DFT results

amorphous In-Ga-Zn oxide (In:Ga:Zn = 1:1:2), O atom (of a hydroxyl; neighbours Ga at 1.94 Å (which has 4 O), Zn at 2.05 Å (4 O), Zn at 2.21 Å (5 O); H at 0.998 Å; 1.0 Å from the defect) at interstitial H (charge +1; as a hydroxyl; nearest metals Ga at 2.4 Å, Zn at 2.5 Å, Zn at 2.6 Å, Zn at 2.8 Å and Ga at 2.9 Å) / r²SCAN with half a core hole (remark: such values missed their lab check; a learned potential made the glass) / O K-edge XAS onset shift vs. the same atom in the defect-free structure: 2.22 eV / O K-edge XAS centroid shift vs. the same atom in the defect-free structure: 1.36 eV